First-principles data

When *SiHF → *SiH + *F over Ru(0001) is calculated with r2SCAN+rVV10//rev-vdW-DF2 (remark: the same calculation in rev-vdW-DF2 missed its lab check; a bond is so stretched that an adsorbate may be little more than its pieces; the barrier may be far too high, as the path may not begin at the reactant's lowest pose), the activation barrier from the adsorbed reactant is 1.59 eV.